First-principles data

With BEEF-vdW on rev-vdW-DF2 geometries, we obtain for an ordered monolayer of the phosphonic acid C11H23O3P (R-PO(OH)2 → RPO3H* + ½ H2, R = undec-10-enyl) on Ag(111) (clean surface) (2-molecule cell, 3.97 molecules/nm²) (remark: not checked against measurements) a grafting energy per molecule from the vapour onto the ungrafted surface (favourable when negative) of -1.43 eV and a substrate work function before coating of 4.67 eV.
Calculations on the Nb_Zr defect in rock-salt ZrN (space group Fm-3m) with RPBE (remark: not checked against measurements) yield an elastic dipole P, with P_ij = P δ_ij (positive for expansion of the host) of -4.1 eV.
Calculations on substitutional S on the Te site at the Te-core 30° Shockley partial in CdTe (space group F-43m) (b = 1/6⟨112⟩, ξ ∥ ⟨110⟩, slip plane (111), lowest-energy core configuration found, one defect every 18.5 Å along the line) with DFT (r2SCAN) (remark: this method missed its lab check in Si) yield an E_b to the dislocation (q = 0, E_b > 0 attractive) of 0.13 eV.
With DFT (r2SCAN), we obtain for a Ga atom (bonded to 4 O; 3.11 Å from the defect) at an O vacancy holding one H (charge -1; as H on metal; the missing O was bonded to 3 In; nearest metals In at 2.1 Å, In at 2.6 Å, In at 2.6 Å, Ga at 2.6 Å and Ga at 3.1 Å) in amorphous 2:1:3 indium-gallium-zinc oxide (remark: such values missed their lab check; a learned potential made the glass; the structure isn't a minimum in HSE06; it may ionize in a larger cell; metals trap two of the electrons, and in HSE06 such forms are almost never as stable as charge +1; the sign means little, as η is near 1) a NQCC C_Q for Ga-71 of 20.0 MHz and an asymmetry η_Q of the quadrupole coupling tensor of 0.91.